* zinc-blende Si<sub>0.5</sub>Ge<sub>0.5</sub> (space group F-43m), substitutional Ga impurity at the Si site neighboring an O interstitial, an ordered alloy, charge -1, Cs symmetry, atom: the defect's O, with 1 Si and 1 Ge as neighbours: r2SCAN Si-O-Ge angle 138 °